monoclinic PbCd3S4 in Pm by PET-OMAD-S+D3(BJ) (machine-learned potential) => average volume per atom 25 Å³ per atom
C14H16N2O6 in P-1, at 4 GPa by rVV10 => average volume per atom 7 Å³ per atom
tetragonal MgZrO3 (magnesium zirconium trioxide) in P4mm by MS2 => average volume per atom 14 Å³ per atom
Pb4CdSe2Te3 in R3m by DFT-PBEsol => average volume per atom 39 Å³ per atom
Ga7N2P2Sb3 in R3m by PET-OMat-S (machine-learned potential) => average volume per atom 22 Å³ per atom
tetragonal In2GaAl2As5 in I-4m2 by PET-OMAD-S (machine-learned potential) => average volume per atom 25 Å³ per atom
monoclinic Ga2AlB2As5 in Cm, Cm-ordered, unlike-pair fraction 50% by MACE-MPA-0 (machine-learned potential) => average volume per atom 19 Å³ per atom
orthorhombic Ba2Pd3O5 in Cmmm, at 20 GPa by DFT-r2SCAN => average volume per atom 14 Å³ per atom
Hf2BiAs in R-3m by DFT-PBEsol => average volume per atom 22 Å³ per atom
TiNb5NiPt in Pmm2, +0.75% biaxial strain in the (100) plane by DFT-HSE06 => average volume per atom 17 Å³ per atom
Ni2AgSn in Ama2 by DFT-r2SCAN => average volume per atom 15 Å³ per atom
monoclinic C6H2F4O2 in P2_1/c, (010) biaxial strain, ε = +1% by PET-MAD-S 1.6+D3(BJ) (machine-learned potential) => average volume per atom 11 Å³ per atom